Computed values

r2SCAN predicts that Au2CuSn3 (space group Cm) (-1% biaxial strain parallel to (010)) has a maximum distance from Au to its first-shell neighbors of 2.956 Å and a relative change in the (010) interplanar spacing of 1.154 %.

PBEsol predicts that LaAu (space group Cmcm) (P = 1 GPa) has a maximum distance from Au to its first-shell neighbors of 3.186 Å and a volumetric strain of -1.302 %.

PBE gives Mn3CuAu2Sn2 (space group Amm2) a maximum distance from Au to its first-shell neighbors of 3.101 Å.

r2SCAN predicts that AuInSn (space group Amm2) (uniaxial strain ∥ [001]: +2%) has a maximum distance from Au to its first-shell neighbors of 2.911 Å and an average lateral strain of -0.719 %.

PBEsol gives La2IrAuSi2 (space group Imm2) a maximum distance from Au to its first-shell neighbors of 2.501 Å.

r2SCAN gives PdAu4Cu3Sn4 (space group C2/m) (at 6 GPa) a maximum distance from Au to its first-shell neighbors of 2.895 Å and a volumetric strain of -4.912 %.

r2SCAN gives AuCu5Sn4Bi2 (space group Cm) (-0.75% biaxial strain parallel to (001)) a maximum distance from Au to its first-shell neighbors of 3.029 Å and a relative change in the (001) interplanar spacing of 0.586 %.

r2SCAN gives Au3In2Ag (space group C2/m) (at 2 GPa) a maximum distance from Au to its first-shell neighbors of 3.466 Å and a volumetric strain of -2.647 %.

r2SCAN predicts that AuCu3Sn4 (space group C2) (-1% biaxial strain parallel to (001)) has a maximum distance from Au to its first-shell neighbors of 2.810 Å and a relative change in the (001) interplanar spacing of 0.967 %.

PBE predicts that AuCuSn2 (space group Imm2) (-3% biaxial strain parallel to (100)) has a maximum distance from Au to its first-shell neighbors of 2.930 Å and a relative change in the (100) interplanar spacing of 3.348 %.

rev-vdW-DF2 gives AuBiH4 (space group Cmmm) (P = 3 GPa) a maximum distance from Au to its first-shell neighbors of 1.922 Å and a volumetric strain of -5.286 %.

PBE gives LiAuO (space group Fddd) (-0.75% uniaxial strain along [100]) a maximum distance from Au to its first-shell neighbors of 2.096 Å and an average lateral strain of 0.397 %.

PBEsol gives InAuO (space group Cmme) a maximum distance from Au to its first-shell neighbors of 2.014 Å.

PBE predicts that KAuS5 (space group Ibam) has a maximum distance from Au to its first-shell neighbors of 2.320 Å.

PBEsol predicts that AuCuSn8 (space group C222) (+2% uniaxial strain along [100]) has a maximum distance from Au to its first-shell neighbors of 2.917 Å and an average lateral strain of -0.677 %.

PBEsol gives CoAuCu2Sn4 (space group P2/m) (-2% biaxial strain parallel to (001)) a maximum distance from Au to its first-shell neighbors of 2.775 Å and a relative change in the (001) interplanar spacing of 2.346 %.

PBE gives AuCuNiSn (space group Pmn21) (uniaxial strain ∥ [001]: +0.5%) a maximum distance from Au to its first-shell neighbors of 2.981 Å and an average lateral strain of -0.204 %.

PBEsol gives Au4Ag (space group C2/m) (+0.5% uniaxial strain along [010]) a maximum distance from Au to its first-shell neighbors of 2.901 Å and an average lateral strain of -0.212 %.

PBEsol gives LiLa4AuO8 (space group Cmmm) a maximum distance from Au to its first-shell neighbors of 2.008 Å.

PBEsol predicts that AuPb4 (space group Ccce) has a maximum distance from Au to its first-shell neighbors of 2.999 Å.

PBEsol gives K2AuAs (space group Cmcm) (+1% biaxial strain in the (001) plane) a maximum distance from Au to its first-shell neighbors of 2.497 Å and a relative change in the (001) interplanar spacing of -0.835 %.